Simulation summary

| Compound | Space group | Functional | Remark | Formation enthalpy [eV per atom] | lab value |
|---|---|---|---|---|---|
| orthorhombic MoCS | Cmc2_1, no. 36 | r²SCAN-L | doubtful: it includes the strain energy of another functional's geometry | 0.28 | - |
| tetragonal Zn5Ag4Pd | P4/mmm, no. 123 | DFT (LDA) | doubtful: it includes the strain energy of another functional's geometry | -0.14 | - |
| monoclinic Mg3SrBa2O6 | C2, no. 5 | DFT (LDA) | - | -2.91 | - |
| tetragonal Ga2SiS | I-42d, no. 122 | BEEF-vdW | doubtful: it includes the strain energy of another functional's geometry | -0.29 | - |
| orthorhombic InAuCu7 | Imm2, no. 44 | DFT-PBEsol | - | -0.01 | - |
| monoclinic Ni3La2Si2 | C2/m, no. 12 | DFT (LDA) | doubtful: it includes the strain energy of another functional's geometry | -0.57 | - |
| trigonal Al6NiRh3 | P3m1, no. 156 | DFT-r2SCAN | - | -0.82 | - |
| orthorhombic Cu2GeSe3 | Imm2 | DFT (LDA) | doubtful: it includes the strain energy of another functional's geometry | -0.22 | formation enthalpy -174.5 kJ/mol, or -0.3014 eV/atom (298 K, EMF) |